We ran RPBE + defect scattering theory on a single additional Ge atom in NiSi2 (Fm-3m) (having replaced one Si by kick-out, that Si pushed off its site) (remark: not checked against measurements; the real crystal may never be dilute in its defects; less reliable, as a host atom has left its site) and found that its residual resistivity per atomic percent in the dilute limit is 22.9 μΩ cm per at.%.
We ran RPBE + defect scattering theory on F at an interstitial site neighboring the Al vacancy (F_i–V_Al) in Al2Cu (I4/mcm) (remark: not checked against measurements) and found that its direction-averaged residual resistivity per atomic percent in the dilute limit is 10.8 μΩ cm per at.%.
When an added Sc atom in Al2Sc (Fd-3m) (having taken the site of one Al, which it pushed off) is calculated with RPBE + defect scattering theory (remark: not checked against measurements; less reliable, as a host atom has left its site), the residual resistivity per atomic percent in the dilute limit is 47.6 μΩ cm per at.%.
We ran r2SCAN + defect scattering theory on O at a vacancy of Pt near Pt on Si's site in PtSi (Pnma) (remark: not checked against measurements; the crystal distorts easily, so it may depend on the cell; may depend on the cell's size) and found that its direction-averaged residual resistivity per atomic percent in the dilute limit is 53.1 μΩ cm per at.%.
We ran r2SCAN + defect scattering theory on interstitial C next to a vacancy of Ru in Ru (P63/mmc) and found that its direction-averaged residual resistivity per atomic percent in the dilute limit is 8.35 μΩ cm per at.%, its dilute-limit defect resistivity per at.% for current along a is 8.85 μΩ cm per at.% and its out-of-plane (c-axis) residual resistivity per at.%, dilute limit is 7.36 μΩ cm per at.%.
When N at an interstitial site neighboring the Ti vacancy (N_i–V_Ti) in TiAl2 (Cmmm) (cell chosen so that a < b) is calculated with LAK + defect scattering theory (remark: not checked against measurements), the direction-averaged residual resistivity per atomic percent in the dilute limit is 57.8 μΩ cm per at.%.
We ran LAK + defect scattering theory on C at an interstitial site neighboring the Ru vacancy (C_i–V_Ru) in RuSi (Pm-3m) (remark: not checked against measurements) and found that its residual resistivity per atomic percent in the dilute limit is 26.0 μΩ cm per at.%.
When C at a vacancy of Cu near Cu on Al's site in AlCu3 (Pmmn) (cell chosen so that a < b) is calculated with RPBE + defect scattering theory (remark: not checked against measurements; another form has nearly the same energy), the direction-averaged residual resistivity per atomic percent in the dilute limit is 12.3 μΩ cm per at.%.